Calculations on the gas-phase electron-impact dissociative ionization Cr(CO)4(PF3) + e⁻ → PF3⁺ + Cr(CO)4 + 2e⁻ with ωB97M-V//ωB97X-D3(BJ) (remark: not checked against measurements) yield a thermochemical threshold at 0 K of 12.89 eV.

With CCSD(T)//ωB97X-D3(BJ), we obtain for gas-phase DEA of Y(tBu)Cl2 yielding YCl2⁻ and a neutral tBu radical (remark: not checked against measurements) a thermochemical threshold at 0 K of 0.95 eV.

Calculations on the gas-phase electron-impact dissociative ionization WCl4(OH) + e⁻ → OH⁺ + WCl4 + 2e⁻ with CCSD(T)//ωB97X-D3(BJ) (remark: not checked against measurements) yield a thermochemical threshold at 0 K of 16.46 eV.

Calculations on the gas-phase dissociative electron attachment e⁻ + GaMe3(thf) → GaMe2(thf) + CH3⁻ (thf: tetrahydrofuran) with ωB97M-V//ωB97X-D3(BJ) (remark: not checked against measurements) yield a thermochemical threshold at 0 K of 3.35 eV.

With r²SCAN-D4//ωB97X-D3(BJ), we obtain for the gas-phase dissociative ionization of the WCl5–pyridine complex to the pyridine radical cation, neutral WCl5 and 2 electrons (py: pyridine) (remark: not checked against measurements) a thermochemical threshold at 0 K of 10.10 eV.

Calculations on the ion-pair channel of gas-phase AlBr3(py) under electron impact, e⁻ + AlBr3(py) → AlBr3⁻ + C5H5N•⁺ + e⁻ (py: pyridine) with CCSD(T)//ωB97X-D3(BJ) (remark: not checked against measurements) yield a thermochemical threshold at 0 K of 9.41 eV.

Calculations on the gas-phase dissociative electron attachment e⁻ + Ru(CO)(tBu-dad) → Ru(tBu-dad)⁻ + CO (tBu-dad: 1,4-di-tert-butyl-1,4-diazabutadiene) with B2GP-PLYP-D3(BJ)//ωB97X-D3(BJ) (remark: not checked against measurements; a ground state's spin is unsure) yield a thermochemical threshold at 0 K of 2.27 eV.

With B2GP-PLYP-D3(BJ)//ωB97X-D3(BJ), we obtain for the gas-phase ion-pair formation e⁻ + SbMe2(NHtBu) → SbMe(NHtBu)⁺ + CH3⁻ + e⁻ (remark: not checked against measurements) a thermochemical threshold at 0 K of 8.68 eV.

Calculations on the gas-phase dissociative electron attachment e⁻ + CrO2Et2 → Cr(O)Et2⁻ + O with PBE0-D3(BJ)//ωB97X-D3(BJ) (remark: not checked against measurements; the double hybrid and the other functionals disagree) yield a thermochemical threshold at 0 K of 3.34 eV.

With CCSD(T)//ωB97X-D3(BJ), we obtain for the gas-phase dissociative electron attachment e⁻ + SeH(OSiMe3) → Se(OSiMe3) + H⁻ (remark: not checked against measurements) a thermochemical threshold at 0 K of 2.26 eV.

Calculations on the gas-phase dissociative electron attachment e⁻ + YPhCl2 → YCl2 + Ph⁻ with PBE0-D3(BJ)//ωB97X-D3(BJ) (remark: not checked against measurements) yield a thermochemical threshold at 0 K of 2.41 eV.

Calculations on the gas-phase dissociative electron attachment e⁻ + ZrCl3(hfac) → ZrCl3⁻ + hfac (hfac: hexafluoroacetylacetonato) with B2GP-PLYP-D3(BJ)//ωB97X-D3(BJ) (remark: not checked against measurements; a ground state's spin is unsure; spin-contaminated) yield a thermochemical threshold at 0 K of 4.07 eV.

With r²SCAN-D4//ωB97X-D3(BJ), we obtain for the gas-phase dissociative electron attachment e⁻ + Sb(SiMe3)Cl2 → SbCl2 + SiMe3⁻ (remark: not checked against measurements) a thermochemical threshold at 0 K of 1.69 eV.

With PBE0-D3(BJ)//ωB97X-D3(BJ), we obtain for the gas-phase dissociative ionization e⁻ + ScH(NMe2)2 → ScH(NMe2)⁺ + NMe2 + 2 e⁻ (remark: not checked against measurements) a thermochemical threshold at 0 K of 9.54 eV.

Calculations on the gas-phase dissociative electron attachment e⁻ + YPhCl2 → YPhCl⁻ (rearranged) + Cl with B2GP-PLYP-D3(BJ)//ωB97X-D3(BJ) (remark: not checked against measurements) yield a thermochemical threshold at 0 K of 4.13 eV.

With CCSD(T)//ωB97X-D3(BJ), we obtain for the gas-phase dissociative electron attachment e⁻ + WOCl4(OH2) → WOCl3(OH2)⁻ + Cl (remark: not checked against measurements; some of this molecule's thresholds have a large triples correction; a ground state's spin is unsure) a thermochemical threshold at 0 K of 0.68 eV.

Calculations on the gas-phase dissociative ionization e⁻ + W(NMe2) → W + NMe2⁺ (rearranged) + 2 e⁻ with B2GP-PLYP-D3(BJ)//ωB97X-D3(BJ) (remark: not checked against measurements; includes a large, rough spin-orbit shift; a ground state's spin is unsure) yield a thermochemical threshold at 0 K of 9.50 eV.

With CCSD(T)//ωB97X-D3(BJ), we obtain for the gas-phase dissociative ionization e⁻ + ZnMePh → ZnPh + CH3⁺ + 2 e⁻ (remark: not checked against measurements) a thermochemical threshold at 0 K of 13.03 eV.

Calculations on the gas-phase dissociative ionization e⁻ + ZnMe(NC4H8) → ZnMe + NC4H8⁺ (rearranged) + 2 e⁻ (ligand: pyrrolidino) with CCSD(T)//ωB97X-D3(BJ) (remark: not checked against measurements) yield a thermochemical threshold at 0 K of 8.41 eV.

Calculations on the gas-phase ion-pair formation e⁻ + Al(EtCp)Me2 → Al(EtCp)Me⁺ + CH3⁻ + e⁻ with CCSD(T)//ωB97X-D3(BJ) (remark: not checked against measurements) yield a thermochemical threshold at 0 K of 8.17 eV.

Calculations on the gas-phase ion-pair formation e⁻ + SiCl3(NMe2) → SiCl3⁻ + NMe2⁺ (rearranged) + e⁻ with r²SCAN-D4//ωB97X-D3(BJ) (remark: not checked against measurements) yield a thermochemical threshold at 0 K of 7.07 eV.

With r²SCAN-D4//ωB97X-D3(BJ), we obtain for the gas-phase ion-pair formation e⁻ + SiH2(SMe) → SiH2⁻ + SMe⁺ (rearranged) + e⁻ (remark: not checked against measurements) a thermochemical threshold at 0 K of 9.61 eV.

With r²SCAN-D4//ωB97X-D3(BJ), we obtain for the gas-phase dissociative ionization e⁻ + PtCl2(PMe3) → PtCl(PMe3) + Cl⁺ + 2 e⁻ (remark: not checked against measurements; includes a large, rough spin-orbit shift) a thermochemical threshold at 0 K of 16.72 eV.

Calculations on the gas-phase ion-pair formation e⁻ + YCp2H → YCpH⁺ + Cp⁻ + e⁻ with PBE0-D3(BJ)//ωB97X-D3(BJ) (remark: not checked against measurements) yield a thermochemical threshold at 0 K of 8.15 eV.